Computed values

HSE06 hybrid DFT predicts that the (100) surface of AgInBi (Immm) (4.2 Å film) has a work function of 4.6 eV. r2SCAN+SOC predicts that a (1 0 0) slab of Ag1 Au1 In1 Pd1 (I-4m2) (6.2 Å thin film) has a work function of 4.4 eV. SG4 gives the (110) surface of Sc3Rh (Pnma) (7.8 Å film) a work function of 3.5 eV. HSE06 hybrid DFT predicts that the (10-10) surface of LuRhSn (P-62m) (6.5 Å film) has a work function of 3.7 eV. r2SCAN meta-GGA predicts that a slab model of the (10-10) surface of Bi2 P1 Ti6 (≈12-Å-thick layer with the outermost Ti substituted by Ta, indices in the ordered crystal's lattice basis) has a work function of 4.1 eV. rev-vdW-DF2 gives a (0 0 1) slab of Ag8 Al3 (C2/m) (10.1 Å thin film) a work function of 4.4 eV. HISS gives a (1 0 0) slab of Ge1 La1 Pt2 (Pnma) (3.8 Å thin film) a work function of 3.6 eV. DFT (PBEsol) gives the (11-20) surface of Nb4AlGeC2 (P-6m2) (7.9 Å film) a work function of 3.9 eV. HSE06+D3(BJ) predicts that a 2D sheet of S3 Se1 Ta1 W1 (Pm) (1-layer) (remark: doubtful) has a work function of 5.7 eV. HSE06 hybrid DFT gives a (1 0 0) slab of Cu3 Pd1 (I4/mmm) (3.7 Å thin film) (remark: doubtful: the k-mesh, or the interpolation on it, may be too coarse) a work function of 4.7 eV. WC predicts that the (0001) surface of Cs2TaBr6 (P-3m1) (12.5 Å film) has a work function of 3.4 eV. r2SCAN meta-GGA predicts that a (0 1 0) slab of Co2 Ni3 Pt1 (Amm2) (5.1 Å thin film) has a work function of 4.6 eV.